DFT results

compound	space group	theory	result
Ca₃Ga₄Ge₂	P6̄2m	DFT (r2SCAN)	reflectivity at 450 nm 63 %; reflectivity at 550 nm 63 %; reflectivity at 633 nm 60 %; reflectivity at 650 nm 59 %
Tl3Ba2PaS6	C2/m	r2SCAN+rVV10	average Bader volume of Tl 32.7 Å^3; average Bader volume of Ba 27.3 Å^3; average Bader volume of Pa 18.9 Å^3; average Bader volume of S 31.4 Å^3